First-principles data

* MgCu₂SiSTe₃ [Cm, no. 8]: hybrid DFT (HSE06) unit-cell edge length a 8.416 Å, lattice parameter b 8.471 Å, c-axis length 7.021 Å, mass density 4.849 g cm⁻³, average nearest-neighbor distance 2.383 Å, lattice angle β of the conventional cell 125.6 degrees
* La2FeZnO6 [R-3], at 10 GPa: DFT (PBEsol) unit-cell edge length a 5.411 Å, c-axis length 12.85 Å, mass density 7.571 g cm⁻³, average nearest-neighbor distance 1.971 Å, minimum distance from La to its nearest neighbors 2.393 Å, d_max from La to its first coordination shell 2.693 Å
* Al₃PSb₂ [I4̄m2, no. 119], -1.5% (001) biaxial strain: DFT (r2SCAN) unit-cell edge length a 4.140 Å, c-axis length 18.07 Å, mass density 3.812 g cm⁻³, average nearest-neighbor distance 2.531 Å, minimum distance from Al to its nearest neighbors 2.436 Å, d_max from Al to its first coordination shell 2.628 Å
* SrSbBiO₆ [P312, no. 149]: DFT (r2SCAN) unit-cell edge length a 5.434 Å, c-axis length 5.375 Å, mass density 6.213 g cm⁻³, average nearest-neighbor distance 2.074 Å, minimum distance from Bi to its nearest neighbors 2.107 Å, d_max from Bi to its first coordination shell 2.107 Å
* ordered BeBr₁.₅I₀.₅ [P1, no. 1]: HSE06+D3 unit-cell edge length a 5.647 Å, lattice parameter b 5.904 Å, c-axis length 6.863 Å, mass density 3.428 g cm⁻³, average nearest-neighbor distance 2.220 Å, mean nearest-neighbour (NN) distance of iodine for a coordination number of 2 2.408 Å
* ZrRuCoGa [F-43m]: DFT (PBEsol) unit-cell edge length a 6.108 Å, mass density 9.355 g cm⁻³, average nearest-neighbor distance 2.645 Å
* Au₄H₄SeS₃ [Cm, no. 8], -2.4% (100) biaxial strain: r²SCAN+D3(BJ) unit-cell edge length a 12.24 Å, lattice parameter b 6.854 Å, c-axis length 6.057 Å, mass density 7.244 g cm⁻³, average nearest-neighbor distance 1.696 Å, minimum distance from Au to its nearest neighbors 2.310 Å
* MnCo₂Sn [P4/mmm, no. 123]: DFT (r2SCAN) unit-cell edge length a 4.129 Å, c-axis length 3.118 Å, mass density 9.106 g cm⁻³, average nearest-neighbor distance 2.587 Å, mean nearest-neighbour (NN) distance of cobalt for a coordination number of 14 2.758 Å
* MgCd₂S₃ [Immm, no. 71]: DFT (r2SCAN) unit-cell edge length a 3.802 Å, lattice parameter b 5.381 Å, c-axis length 11.43 Å, mass density 4.904 g cm⁻³, average nearest-neighbor distance 2.664 Å
* α-tin [Fd3̄m, no. 227]: DFT (r2SCAN) unit-cell edge length a 6.568 Å, mass density 5.565 g cm⁻³, average nearest-neighbor distance 2.844 Å, minimum distance from Sn to its nearest neighbors 2.844 Å, d_max from Sn to its first coordination shell 2.844 Å [lab value: a = 6.504 Å (cubic), density 5.75 g/cm³ (grey, diamond, 298 K)]
* Hg₂GeSiAs₄ [I4̄, no. 82], ε_[001] = -1%, uniaxial: DFT (r2SCAN) unit-cell edge length a 5.962 Å, c-axis length 11.10 Å, mass density 6.745 g cm⁻³, average nearest-neighbor distance 2.450 Å, minimum distance from Ge to its nearest neighbors 2.451 Å, d_max from Ge to its first coordination shell 2.451 Å
* Ba₂TeH₂ [I4/mmm, no. 139]: DFT (r2SCAN) unit-cell edge length a 4.404 Å, c-axis length 13.93 Å, mass density 4.971 g cm⁻³, average nearest-neighbor distance 2.873 Å, mean nearest-neighbour (NN) distance of tellurium for a coordination number of 20 4.003 Å
* TiCoSi [P4/nmm, no. 129]: DFT (r2SCAN) unit-cell edge length a 3.602 Å, c-axis length 6.072 Å, mass density 5.687 g cm⁻³, average nearest-neighbor distance 2.397 Å, minimum distance from Si to its nearest neighbors 2.290 Å, d_max from Si to its first coordination shell 2.290 Å
* ZrTiSi [P-62m]: DFT (r2SCAN) unit-cell edge length a 7.028 Å, c-axis length 3.702 Å, mass density 5.259 g cm⁻³, average nearest-neighbor distance 2.669 Å, shortest distance between titanium and a neighbouring atom 2.540 Å
* KTaO3 [Pm-3m], +2% uniaxial strain along [111]: DFT (r2SCAN) unit-cell edge length a 4.002 Å, mass density 6.945 g cm⁻³, average nearest-neighbor distance 2.162 Å, minimum distance from Ta to its nearest neighbors 2.001 Å, d_max from Ta to its first coordination shell 2.001 Å, mean transverse strain ε_trans -0.549 % [lab value: unstrained KTaO3 (perovskite, Pm-3m): a = 3.989 Å, density 6.97 g/cm³]
* CdPb₂S₃ [Immm, no. 71]: DFT (r2SCAN) unit-cell edge length a 4.055 Å, lattice parameter b 5.894 Å, c-axis length 12.32 Å, mass density 7.029 g cm⁻³, average nearest-neighbor distance 2.803 Å, minimum distance from S to its nearest neighbors 2.726 Å